Within r²SCAN, F on O's site in amorphous In-Ga-Zn oxide (In:Ga:Zn = 1:2:1) (at an O site originally bonded to Ga at 1.95 Å, Ga at 1.98 Å, Zn at 2.03 Å, In at 2.16 Å) (remark: a learned potential made the glass; not checked against measurements; one site in one model; in a larger cell the conduction band may take its electrons; the ion has left its site, so it's more like an interstitial near a neutral vacancy; includes a lasting rearrangement of the glass) is found to have a transition level below conduction band (+1/-1) of -0.96 eV. Within HSE06 (relaxed in HSE06), interstitial oxygen in amorphous indium zinc oxide (In:Zn = 5:1) (site of a peroxide dumbbell at defect charge 0, one O lying 1.95 Å from Zn and 2.36 Å from In, its partner 2.12 Å from Zn and 2.15 Å from In) (remark: a learned potential made the glass; not checked against measurements, and a related check on crystals missed; the RPA puts such levels lower in energy; one site in one model) is found to have a transition level below conduction band (0/-2) of 0.34 eV. Within DD-PBE0, H interstitial in amorphous In-Ga-Zn-O (In:Ga:Zn = 2:1:1) (sample #1, 171 atoms) (remark: a learned potential made the glass; not checked against measurements) is found to have a transition level below conduction band (+1/-1, between each charge's most stable site, counting only the hydride at -1) of -0.55 eV and a transition level below conduction band (+1/-1, between each charge's most stable site) of -0.22 eV. Within HSE06 (relaxed in HSE06), self-trapped holes (a peroxide at charge +2) in amorphous In-Ga-Zn oxide (In:Ga:Zn = 2:1:2) (on atoms within a few Å of an O site at the top of the valence band, originally bonded to Zn at 1.97 Å, Zn at 2.01 Å, In at 2.12 Å, In at 2.15 Å) (remark: a learned potential made the glass; not checked against measurements, and a related check on crystals missed; one site in one model) is found to have a transition level below conduction band (+2/0) of 1.84 eV, a transition level below conduction band (+2/+1) of 1.64 eV, a transition level below conduction band (+1/0) of 2.04 eV, a transition level above valence band (+2/0) of 0.52 eV, a transition level above valence band (+2/+1) of 0.72 eV and a transition level above valence band (+1/0) of 0.32 eV. the N_O defect in amorphous InGaZnO<sub>4</sub> with a low mass density of 5.53 g cm⁻³ (where the host O had one 1.90 Å bond to Ga and three bonds to In of 2.25, 2.25 and 2.32 Å) was studied in r²SCAN (remark: a learned potential made the glass; not checked against measurements, and a related check on crystals missed; the RPA puts such levels lower in energy; one site in one model), where its transition level below conduction band (+1/-1) equals 0.64 eV. Within r²SCAN, Cl on O's site in amorphous In-Ga oxide (In:Ga = 1:2) (at an O site originally bonded to Ga at 1.88 Å, Ga at 1.94 Å, Ga at 2.03 Å, Ga at 2.07 Å) (remark: a learned potential made the glass; not checked against measurements; one site in one model; includes a lasting rearrangement of the glass) is found to have a transition level below conduction band (+1/-1) of -0.73 eV. F on O's site in amorphous In-Ga-Zn oxide (In:Ga:Zn = 5:1:6) (at an O site originally bonded to Zn at 2.02 Å, Zn at 2.03 Å, In at 2.17 Å, In at 2.19 Å) was studied in DD-PBE0 (remark: a learned potential made the glass; not checked against measurements; one site in one model), where its transition level below conduction band (+1/-1) equals -0.34 eV. a substitutional nitrogen impurity (N_O) in an amorphous oxide of Ga and Zn in the atomic ratio 1:1 (O site with Ga–O = 1.79 Å and Zn–O = 1.90, 1.95 Å before defect formation) was studied in HSE06 (remark: a learned potential made the glass; not checked against measurements, and a related check on crystals missed; a single hole may be bound too weakly; one site in one model), where its transition level below conduction band (0/-1) equals 0.99 eV and its transition level above valence band (0/-1) equals 1.86 eV. an adatom of C on free-standing monolayer h-BN was studied in dielectric-dependent range-separated hybrid r2SCAN (remark: the conduction band edge is a weakly bound state; such values missed their lab check), where its transition level below conduction band (+1/0) equals 5.80 eV, its transition level below conduction band (0/-1) equals 3.02 eV and its transition level below conduction band (-1/-2) equals 0.74 eV. the O-site F dopant in amorphous InGaZnO (In/Ga/Zn = 2/2/1) (former O site (originally 3 × In at 2.12/2.19/2.25 Å, 1 × Zn at 2.13 Å)) was studied in DD-PBE0 (remark: a learned potential made the glass; not checked against measurements; one site in one model; includes a lasting rearrangement of the glass), where its transition level below conduction band (+1/-1) equals -0.56 eV. Within HSE06 (relaxed in HSE06), interstitial hydrogen in amorphous indium gallium oxide (In:Ga = 1:1) (sample #8, 180 atoms) (remark: a learned potential made the glass; not checked against measurements; the RPA puts such levels lower in energy) is found to have a transition level below conduction band (+1/-1, between each charge's most stable site, counting only the hydride at -1) of -1.06 eV and a transition level below conduction band (+1/-1, between each charge's most stable site) of -0.94 eV. Within HISS, a substitutional nitrogen impurity (N_O) in an amorphous oxide of In and Zn in the atomic ratio 2:1 (at an O site with original In–O bond lengths of 2.13, 2.17, 2.18 and 2.24 Å) (remark: a learned potential made the glass; not checked against measurements, and a related check on crystals missed; one site in one model) is found to have a transition level below conduction band (+1/-1) of 0.55 eV and a transition level above valence band (+1/-1) of 2.14 eV.